Computed values

With r²SCAN+D4, we obtain for SiTe (Pnma) a four-phonon scattering fraction for heat-carrying modes at room temperature from the Boltzmann transport equation with r2SCAN of 19.0 % and a phonon mean free path at 50% cumulative lattice thermal conductivity at room temperature (BTE, r2SCAN) of 17.3 nm.

With r²SCAN+rVV10, we obtain for Sc2GeSe (P4/mmm, no. 123) (temperature: 300) a four-phonon scattering fraction for heat-carrying modes at room temperature from the Boltzmann transport equation with r2SCAN of 11.0 % and a phonon mean free path at 50% cumulative lattice thermal conductivity at room temperature (BTE, r2SCAN) of 39.1 nm.

Calculations on MoSc3N4 (P-1, no. 2) (temperature: 300) with DFT-r2SCAN yield a four-phonon scattering fraction for heat-carrying modes at room temperature from the Boltzmann transport equation with r2SCAN of 1.8 %, a phonon mean free path at 50% cumulative lattice thermal conductivity at room temperature (BTE, r2SCAN) of 103.3 nm and a relative increase in r²SCAN κ_lat at room temperature on removing phonon-isotope scattering of 2.2 %.

With DFT-r2SCAN, we obtain for Cd3MnTe4 (I-42m) (temperature: 300) a four-phonon scattering fraction for heat-carrying modes at room temperature from the Boltzmann transport equation with r2SCAN of 27.3 %, a phonon mean free path at 50% cumulative lattice thermal conductivity at room temperature (BTE, r2SCAN) of 216.9 nm and a relative increase in r²SCAN κ_lat at room temperature on removing phonon-isotope scattering of 1.05 %.

Calculations on Sc2InO (P63/mmc) (temperature: 300) with DFT-r2SCAN yield a four-phonon scattering fraction for heat-carrying modes at room temperature from the Boltzmann transport equation with r2SCAN of 9.7 %, a phonon mean free path at 50% cumulative lattice thermal conductivity at room temperature (BTE, r2SCAN) of 22.9 nm and a relative increase in r²SCAN κ_lat at room temperature on removing phonon-isotope scattering of 0.19 %.

With DFT-r2SCAN, we obtain for UNa5O5 (C2/m, no. 12) (temperature: 300) a four-phonon scattering fraction for heat-carrying modes at room temperature from the Boltzmann transport equation with r2SCAN of 6.1 % and a phonon mean free path at 50% cumulative lattice thermal conductivity at room temperature (BTE, r2SCAN) of 25.4 nm.

Calculations on GaY2S (Cmcm, no. 63) (temperature: 300, grain: 1) with r²SCAN+rVV10 yield a four-phonon scattering fraction for heat-carrying modes at room temperature from the Boltzmann transport equation with r2SCAN of 12.5 % and a phonon mean free path at 50% cumulative lattice thermal conductivity at room temperature (BTE, r2SCAN) of 48.3 nm.

With DFT-r2SCAN, we obtain for spinel Fe2ZnO4 (temperature: 300) a four-phonon scattering fraction for heat-carrying modes at room temperature from the Boltzmann transport equation with r2SCAN of 8.0 % and a phonon mean free path at 50% cumulative lattice thermal conductivity at room temperature (BTE, r2SCAN) of 142.1 nm.

Calculations on orthorhombic VCrO4 (temperature: 300) with DFT-r2SCAN yield a four-phonon scattering fraction for heat-carrying modes at room temperature from the Boltzmann transport equation with r2SCAN of 3.2 % and a phonon mean free path at 50% cumulative lattice thermal conductivity at room temperature (BTE, r2SCAN) of 76.6 nm.

Calculations on ScGeTe4 (Cmc21, no. 36) with r²SCAN+D4 yield a four-phonon scattering fraction for heat-carrying modes at room temperature from the Boltzmann transport equation with r2SCAN of 9.4 % and a phonon mean free path at 50% cumulative lattice thermal conductivity at room temperature (BTE, r2SCAN) of 15.9 nm.

Calculations on V2SiO5 (P-1, no. 2) (temperature: 300, grain: 20) with DFT-r2SCAN yield a four-phonon scattering fraction for heat-carrying modes at room temperature from the Boltzmann transport equation with r2SCAN of 2.5 % and a phonon mean free path at 50% cumulative lattice thermal conductivity at room temperature (BTE, r2SCAN) of 76.1 nm.

With DFT-r2SCAN, we obtain for CaAl2O4 (P21/c) (temperature: 300) a four-phonon scattering fraction for heat-carrying modes at room temperature from the Boltzmann transport equation with r2SCAN of 13.6 % and a phonon mean free path at 50% cumulative lattice thermal conductivity at room temperature (BTE, r2SCAN) of 12.0 nm.